* indium monophosphide, Be_{In}–P_{In} center, Cs-symmetric defect, net charge +1: PBEsol at r2SCAN's lattice (remark: further local modes may be missing; the cell may be too small) average Be–P bond length (3 bonds of the defect Be, 64-site supercell, single k-point) 2.241 Å, average distance between the defect P atom and 4 neighboring P atoms (64-site supercell, single k-point) 2.282 Å